Calculated properties

tetragonal Ti$_2$W (I4/mmm) | BEEF-vdW | density 9.29 g/cm^3 | total density of states (TDOS) at E$_F$ 1.82 per eV per atom